Calculated properties

r2SCAN+rVV10//rev-vdW-DF2 run on CH3CNCH3* on Al-terminated NiAl(100) (remark: the same calculation in rev-vdW-DF2 missed its lab check) finished: formation energy (against CH4(g), NH3(g) and H2(g)) = 1.69 eV